Computed values

RPBE on r2SCAN geometries run on cubic ZrN (Fm-3m, #225), vacancy-assisted Os migration, substituting for Zr, as a complex with a vacant Zr site (remark: not checked against measurements; a structure wasn't relaxed in its final electronic state) finished: E_b(solute–vacancy), with E_b > 0 for attraction = 0.37 eV
optB88-vdW//rev-vdW-DF2 run on Si2Cl6* → SiCl2SiCl3* + Cl* step on a CoSi(100) slab with Co/Si termination and 1.3 iPr-amd per nm² already adsorbed, 1.56 nm² cell, iPr-amd: N,N'-diisopropylacetamidinate (remark: the same calculation in rev-vdW-DF2 missed its lab check on clean surfaces' barriers; the clean surface's cell may differ in width) finished: ΔE_a,app (covered − clean), with gas-phase reference states = 0.15 eV
rev-vdW-DF2//r2SCAN+rVV10 run on α-cristobalite SiO2(101) with 4.9 single silanols per nm², reaction O-Ni(dmap)* + H2O → O-Ni(OH)* + Hdmap (co-reactant's ligand exchange; following O-H* + Ni(dmap)2 → O-Ni(dmap)* + Hdmap; the grafted Ni is bonded to one O of the surface; dmap = 1-dimethylamino-2-propoxo), 1.63 nm² cell (remark: not checked against measurements; the reference surface isn't in its lowest form; the reference surface relaxed to a lower form) finished: energy of desorption of the gaseous product = 1.26 eV
HSE06 ΔSCF on r2SCAN+rVV10 geometries run on bare wurtzite ZnO(10-10), surface O atom (bonded to 2 Zn, and to Mo of the adsorbate; level with the adsorbate-free surface's top heavy atom) beside intact adsorbed MoF6, coverage 0.75 per nm² (remark: its lab check passed, but had no case like this; at best metastable, as a reacted form is lower; a bond of the surface opens; less sure, as electrons probably drifted into a level that the hole pulls down) finished: O 1s core ionization energy (relative to the vacuum level of the surface with no adsorbate, calibrated using one experimental peak) = 536.91 eV, O 1s binding energy shift relative to the substrate peak = 1.54 eV
rev-vdW-DF2 run on Si(001)-(2×1):H surface (termination intact outside the sites involved), band of the bend of GeH bonded to Ge and two Si (2 modes per cell) at the reacting site after the step GeH4(g) → GeH3* + H* (at the two atoms of one dimer (bare Ge and bare Ge)), in-plane cell area of 2.4 nm² (remark: not checked against measurements; the product may have lower forms) finished: infrared intensity per cell for polarization perpendicular to the surface = 0.5 km/mol
r2SCAN on HSE06 geometries run on beta-Ga2O3 (C2/m, #12), substitutional In on the Ga site adjacent to substitutional Ca on the Ga site, charge 0, spin 1/2, on the Ga site with 6 O at a mean 2.00 Å and the Ga site with 6 O at a mean 2.00 Å, about C1 symmetry, nucleus: Ca with 6 O at 2.14 to 2.32 Å, part of the defect, 2.32 Å from the atom with the most spin finished: ⁴³Ca quadrupolar coupling constant C_Q = -3.86 MHz, Voronoi spin population of the atom = -0.003 electrons
RPBE//rev-vdW-DF2 run on decomposition of surface-bound CH4 to surface-bound CH3 and H on Si-terminated NiSi2(111) bearing a CH3 precoverage of 5.2 per nm², in-plane cell area 1.15 nm² (remark: not checked against measurements) finished: energy change of the surface reaction, each species adsorbed on its own = 0.35 eV
PBEsol run on F at the coincidence interface of Ru(0001) with Ti(0001), one solute atom per 1.01 nm², matched at 16:13 surface cells, rotated by 13.9°, Ti strained by 2.2% and 2.2% (remark: not checked against measurements; an idealized interface, with no sites tried inside the Ti; a lower structure may exist; a lower, rearranged form isn't counted) finished: segregation energy at the most stable site, relative to a substitutional site in bulk Ru (negative = favorable segregation) = -5.62 eV
HSE06 run on beta-Si3N4 (P63/m), C on Si's site next to Ge on Si's site, net spin 1 μB at charge -1 and 0 μB at charge -2 finished: E(−1/−2) - E_VBM = 4.16 eV, E_CBM - E(−1/−2) = 1.60 eV
PBEsol run on Co diffusion along the bcc Nb Σ5[001](310) STGB (remark: the same calculation in r2SCAN missed its lab check; metastable, as the host can rebuild around the defect) finished: solute segregation energy from the preferred site in bulk niobium (negative for binding) = -0.16 eV
r2SCAN + Landauer transport run on Ru substituting for Cu at the (211) twin boundary in θ-CuAl2, 1.36 solute atoms per nm² (remark: this method missed its lab check on pure metals' clean boundaries; may include another fault beside the boundary; may not be converged) finished: increase in resistance-area product over the clean boundary = 0.095 fΩ m², area-specific resistance = 1.01 fΩ m², mean electron reflectivity = 49.0 %, areal Landauer conductance = 0.4858 ×10¹⁵ S/m²
r2SCAN run on diffusion of the pair of substitutional Ta and a vacancy on Ti sites along the (011) twin boundary in C54 TiSi2, lattice parameters labelled so that a < b < c (remark: not checked against measurements) finished: migration activation energy E_a,m parallel to [01-1] = 4.23 eV
r2SCAN+rVV10 on rescaled r2SCAN geometries run on hexagonal ZrB2 (P6/mmm, #191), one F atom captured by the Zr monovacancy, F uptake from HF with H2 evolution, at a site bordered by 1 B, counting the cost of creating the vacancy by moving one Zr to its elemental phase (remark: not checked against measurements) finished: solution energy E_sol excluding zero-point energy = 7.67 eV, heat of solution with the ZPE correction calculated in r2SCAN = 7.62 eV
r2SCAN+rVV10 on rescaled r2SCAN geometries run on tetragonal WSi2 (I4/mmm, #139), one P atom captured by the Si monovacancy (remark: not checked against measurements) finished: base-10 logarithm of the number of vacancies per host atom needed to bind half of the phosphorus atoms at 100 °C = -111.6, base-10 logarithm of the number of vacancies per host atom needed to bind half of the phosphorus atoms at 400 °C = -61.8, base-10 logarithm of the number of vacancies per host atom needed to bind half of the phosphorus atoms at 800 °C = -38.7
r2SCAN-D4//ωB97X-D3(BJ) run on the gas-phase protolysis Cu(iPr-amd) + (CH3)3CNH2 → Cu((CH3)3CNH) + HiPr-amd, HiPr-amd: N,N'-diisopropylacetamidine, iPr-amd: N,N'-diisopropylacetamidinate (remark: the same calculation in ωB97M-V missed its lab check on activation energies; the saddle lies below the separated products) finished: enthalpy of the singlet transition state relative to the separated reactants at 298 K = -110.4 kJ mol⁻¹
PBEsol run on GaAs (F-43m), ordered alloy with Se on 1 of 8 As sites, neutral Ga8As7Se cell of symmetry F-43m, in tension along [111], other stresses relaxed finished: true stress σ at a tensile strain of 1% = 0.79 GPa, true stress σ at a tensile strain of 2.5% = 2.12 GPa, true stress σ at a tensile strain of 5% = 4.32 GPa, true stress σ at a tensile strain of 7.5% = 6.47 GPa, true stress σ at a tensile strain of 10% = 8.35 GPa, true stress σ at a tensile strain of 12.5% = 9.75 GPa
r2SCAN run on In at the Σ7 (321)[-111] symmetric tilt grain boundary in bcc Mo, one solute atom per 0.93 nm² (remark: only its sign was checked against measurements) finished: free-surface minus interface segregation energy per solute atom (Rice-Wang, negative = embrittling), with the solute at its as-cleaved surface site = -1.06 eV, segregation-induced change in ideal work of fracture per unit area, solute staying at its as-cleaved site = -0.18 J m-2
transition-state theory on HSE06-D3(BJ)//r2SCAN+rVV10 run on otherwise H-covered diamond(111), reaction H(g) + SiH2Cl* → SiH2* + HCl(g) (abstraction by a radical) at a surface C atom, a neighbouring C bears H, 0.88 nm² cell (remark: r2SCAN+rVV10 missed its lab check on barriers) finished: log10 of the number of barrier crossings per second per free site from the gas at 1 Torr, 700 °C = 3.0, log10 of the number of barrier crossings per second per free site from the gas at 1 Torr, 900 °C = 3.4, log10 of the number of barrier crossings per second per free site from the gas at 1 Torr, 1100 °C = 3.8
r2SCAN run on a-InGaO (In:Ga = 1:1), Ga atom (bonded to 5 O; 3.39 Å from the defect) at an O vacancy holding one H (charge +1; as H on metal; the missing O was bonded to 1 In and 2 Ga; nearest metals Ga at 1.6 Å, In at 2.2 Å, Ga at 2.8 Å, In at 3.4 Å and Ga at 3.6 Å) (remark: not checked against measurements; a learned potential made the glass; includes a lasting rearrangement of the glass; without the cell's charged background, about 0.2 eV higher per unit of positive charge; with the core hole its sign may differ) finished: initial-state Ga 1s core-level binding energy shift relative to the Ga average in the defect-free film = 0.11 eV, initial-state ΔBE(Ga 1s) vs. the same atom without the defect = 0.23 eV
PBE0-D3(BJ)//ωB97X-D3(BJ) run on gaseous MnCp(CO)2(NH3), name: amminedicarbonyl(cyclopentadienyl)manganese (remark: not checked against measurements; the double hybrid and the other functionals disagree) finished: adiabatic IP = 6.19 eV, adiabatic electron affinity (anion is a weakly bound complex of fragments) = 0.67 eV
RPBE//r2SCAN+rVV10 run on ZrO2(001) (monoclinic phase), hydroxylated with 7.5 bridging OH/nm², etch step *Zr + *OH + HF(g) + NH3(g) → *Zr-F + H2O(g) + NH3(g) (HF turning OH into H2O, with NH3 as the proton's relay), simulation cell of 1.07 nm² (remark: not checked against measurements; other bonds change too) finished: ΔE_r for the most favorable site identified (isolated reactants → isolated products) = -0.59 eV
PBEsol on HSE06 geometries run on wurtzite GaN (P63mc), Cd on Ga's site next to Mg on Ga's site, charge -1, spin 1/2, about Cs symmetry, nucleus: Mg with 4 N at 2.02 to 2.05 Å, part of the defect, 2.05 Å from the atom with the most spin (remark: the isotropic part lacks core polarization) finished: A_iso(²⁵Mg) = 2.57 MHz, axial component b of the ²⁵Mg hyperfine tensor (A_∥ = A_iso + 2b) = -0.42 MHz
transition-state theory on r2SCAN+rVV10 run on amorphous SiBCN with 8% H (modelled as Si28B24N54C8H10), one NO molecule (remark: not checked against measurements; the glass is a bond-switching model; the search can miss sites where the gas takes an electron or reacts; for the intact gas, which may also react with the glass; may be too low, as a cell with no path isn't counted; uncertain by an order of magnitude or more; a real film may be far more permeable; in some cells what the saddle joins is unconfirmed, or the barrier is only a lower bound for its path, or the top is approximate, as no saddle converged) finished: log10 of the permeation coefficient in mol/(m·s·Pa) (low-pressure limit, 200 °C, median of 4 cells) = -23.8, log10 of the permeation coefficient in mol/(m·s·Pa) (low-pressure limit, 400 °C, median of 4 cells) = -21.3
RPBE on rescaled r2SCAN geometries run on Cu (Fm-3m), free-standing 1.14 nm thick (110) film, 9 atomic layers, with 5.5 H atoms/nm² adsorbed in an ordered layer on the top face (remark: this method missed its lab check on elements' work functions) finished: (Φ_top + Φ_bottom)/2 = 4.53 eV
HSE06 run on α-Al2O3, substitutional Zr on the Al site adjacent to substitutional Mg on the Al site, minimum-energy configuration at every charge state (remark: not checked against measurements) finished: relaxation volume in charge state 0 = 14.4 Å3, rate of change of formation energy with (001) in-plane biaxial tensile strain at charge 0 = -393 meV/%, rate of change of the formation energy with uniaxial-stress tensile strain along [100], q = 0, lowest value over orientations = -148 meV/%, rate of change of the formation energy with uniaxial-stress tensile strain along [100], q = 0, highest value over orientations = -128 meV/%
ωB97M-V/SMD//B3LYP-D4 run on aq. Br2 oxidation of Cd(OH)(H2O)2-SeH (Cd-Se bond, CdSe cluster model), 3 extra explicit H2O, [etchant] = 1 M, multistep oxidation pathway (remark: this method missed its lab check; rough, as its top isn't a saddle; the metal has fewer neighbors than in many solids, so may react far more easily than its film; the metal may hold too few waters; ωB97M-V's barriers on metals are below measured ones) finished: gas-phase electronic energy component of the Gibbs free energy of activation at 25 °C = -159.7 kJ mol⁻¹, continuum solvation term of the activation Gibbs energy ΔG‡ at 25 °C = 91.9 kJ mol⁻¹, ZPE contribution to ΔG‡ at 25 °C = 14.5 kJ mol⁻¹, thermal enthalpy component of the free energy barrier at 25 °C = -7.4 kJ mol⁻¹, −TΔ‡S (25 °C) = 72.0 kJ mol⁻¹
r2SCAN run on hexagonal TaSi2 (P6222, #180), one P atom captured by the Si monovacancy (remark: not checked against measurements) finished: base-10 logarithm of the number of vacancies per host atom needed to bind half of the phosphorus atoms at 100 °C = -81.9, base-10 logarithm of the number of vacancies per host atom needed to bind half of the phosphorus atoms at 400 °C = -45.8, base-10 logarithm of the number of vacancies per host atom needed to bind half of the phosphorus atoms at 800 °C = -29.0
r2SCAN run on amorphous oxide with a metal composition of In:Ga:Zn = 2:1:3, 24 In atoms, melt-quench model no. 7, without defects (remark: not checked against measurements; a learned potential made the glass) finished: standard deviation of the initial-state In 1s core-level shift across atoms = 0.19 eV, lowest initial-state In 1s core-level shift (CLS) with respect to the mean binding energy = -0.37 eV, highest initial-state In 1s core-level shift (CLS) with respect to the atoms' mean binding energy = 0.30 eV
r2SCAN run on missing O atom with 2 F atoms added, near the boundary of monoclinic HfO2(001) on amorphous SiO2, 5.9 Å from interface 1, on the monoclinic HfO2 side (remark: one site in one model; its depth differs with its charge; not checked against measurements) finished: binding energy (positive if bound) relative to 2 free F atoms (Fermi level at the CBM of monoclinic HfO2) = 12.06 eV
B3LYP-D4/C-PCM run on second intermediate in the aqueous cleavage of the Ti-O bond of TiF3-OSi(OH)3 (a cluster model of a silicate of Ti) by HCl, 3 further explicit waters, etchant at 1 mol/L, its parts already together, a path on which the metal first binds the new group; at this point: with the bond whole and a new group other than water on the metal finished: r(Ti–O_leaving) = 2.141 Å, d(Ti–Cl) of the new bond = 2.287 Å, bond angle between the newly attached and departing groups = 90 °
r2SCAN run on amorphous InGaZnO4 cooled from the melt at 270 K/ps, O atom (bonded to 2 In and 1 Ga; 3.76 Å from the defect) at an O vacancy with one H 2.7 Å away (charge -1; as H on metal; the missing O was bonded to 1 In, 1 Ga and 1 Zn; the metals nearest to the vacant site are In at 1.3 Å, Ga at 1.6 Å, Zn at 2.7 Å, In at 3.1 Å and Ga at 3.4 Å) (remark: such values missed their lab check; a learned potential made the glass; metals trap two of the electrons, and in HSE06 such forms are almost never as stable as charge +1) finished: ¹⁷O quadrupolar coupling constant C_Q = 4.72 MHz, quadrupolar asymmetry = 0.58
r2SCAN run on cubic RhAl (Pm-3m, #221), vacancy-assisted Mn migration, substituting for Rh, as a complex with a vacant Rh site (remark: not checked against measurements) finished: E_b(solute–vacancy), with E_b > 0 for attraction = -0.09 eV